Computed values

Task: estimate the PET-OMat-S (machine-learned potential) result for HfMo2Mn [F-43m].
Answer: polycrystalline longitudinal sound velocity 4.998 km/s, transverse elastic wave velocity in the polycrystal 2.460 km/s and Θ_D (elastic) 329.2 K

Q: What does hybrid DFT (HSE06) give for ZrTi2S [Cmcm]?
A: The average volume per atom is 16.1 A^3/atom.

Q: What does hybrid DFT (HSE06) give for Rb2SnH5F [I4mm]?
A: The calculated minimum direct band gap is 3.217 eV and the median of the optical transition energies is 8.736 eV.

Task: estimate the DFT (r2SCAN) result for CoNi7 [P-6m2].
Answer: calculated VBM–CBM gap 0.00 eV